DFT results

crystal  space group  theory  wavelength of the dip in reflectivity [nm]  dip reflectance [%]
ThRuH3  Cmcm  r²SCAN  660  37